Computed values

With r²SCAN+rVV10, we obtain for AgYSrTe<sub>2</sub>S (#63) a rms displacement along one axis at 298 K (Ag) of 0.123 Å, a rms displacement along one axis at 298 K (Sr) of 0.110 Å, a rms displacement along one axis at 298 K (Y) of 0.095 Å, a rms displacement along one axis at 298 K (Te) of 0.096 Å and a rms displacement along one axis at 298 K (S) of 0.098 Å.
With r2SCAN, we obtain for ZnLa<sub>2</sub>BaS<sub>5</sub> (#140) a rms displacement along one axis at 298 K (Ba) of 0.113 Å, a rms displacement along one axis at 298 K (La) of 0.087 Å, a rms displacement along one axis at 298 K (Zn) of 0.096 Å and a rms displacement along one axis at 298 K (S) of 0.104 Å.
With r2SCAN, we obtain for IrGd<sub>2</sub>O<sub>6</sub> (#19) a rms displacement along one axis at 298 K (Gd) of 0.070 Å, a rms displacement along one axis at 298 K (Ir) of 0.059 Å and a rms displacement along one axis at 298 K (O) of 0.087 Å.
With r2SCAN, we obtain for CoNi7 (Fm-3m) a rms displacement along one axis at 298 K (Co) of 0.063 Å and a rms displacement along one axis at 298 K (Ni) of 0.063 Å.
Calculations on Ta<sub>3</sub>LuO<sub>9</sub> (#62) with r2SCAN yield a rms displacement along one axis at 298 K (Lu) of 0.067 Å, a rms displacement along one axis at 298 K (Ta) of 0.054 Å and a rms displacement along one axis at 298 K (O) of 0.074 Å.
With r²SCAN+U, we obtain for SrFe3O(PO4)3 (P21/m) a rms displacement along one axis at 298 K (Sr) of 0.091 Å, a rms displacement along one axis at 298 K (Fe) of 0.076 Å, a rms displacement along one axis at 298 K (P) of 0.074 Å and a rms displacement along one axis at 298 K (O) of 0.101 Å.
Calculations on TaAu<sub>3</sub>Te<sub>4</sub> (#215) with r²SCAN+rVV10 yield a rms displacement along one axis at 298 K (Au) of 0.145 Å, a rms displacement along one axis at 298 K (Ta) of 0.097 Å and a rms displacement along one axis at 298 K (Te) of 0.122 Å.
With r2SCAN, we obtain for Cr<sub>2</sub>AgSe<sub>4</sub> (#227) a rms displacement along one axis at 298 K (Ag) of 0.115 Å, a rms displacement along one axis at 298 K (Cr) of 0.100 Å and a rms displacement along one axis at 298 K (Se) of 0.100 Å.
With r2SCAN, we obtain for ZrAl4C4 (P-3m1) a rms displacement along one axis at 298 K (Zr) of 0.053 Å, a rms displacement along one axis at 298 K (Al) of 0.063 Å and a rms displacement along one axis at 298 K (C) of 0.062 Å.
Calculations on InRhLi<sub>2</sub> (#216) with r2SCAN yield a rms displacement along one axis at 298 K (Li) of 0.132 Å, a rms displacement along one axis at 298 K (Rh) of 0.099 Å and a rms displacement along one axis at 298 K (In) of 0.101 Å.
With r2SCAN, we obtain for NaCs<sub>2</sub>AsO<sub>4</sub> (#11) a rms displacement along one axis at 298 K (Cs) of 0.138 Å, a rms displacement along one axis at 298 K (Na) of 0.123 Å, a rms displacement along one axis at 298 K (As) of 0.098 Å and a rms displacement along one axis at 298 K (O) of 0.139 Å.
Calculations on FeKCl<sub>3</sub> (#62) with r²SCAN+U yield a rms displacement along one axis at 298 K (K) of 0.152 Å, a rms displacement along one axis at 298 K (Fe) of 0.121 Å and a rms displacement along one axis at 298 K (Cl) of 0.128 Å.